Compound	Symmetry	System	Method	Remark	E_form [eV per atom]
Ca2ZnCdP2	P2/m	m/n superlattice, m = 2, n = 2	vdW-DF3-opt1	doubtful: it includes the strain energy of another functional's geometry	-0.77